* In2NP [Pmn21]: PET-OMat-S (machine-learned potential) energy of formation 0.02 eV per atom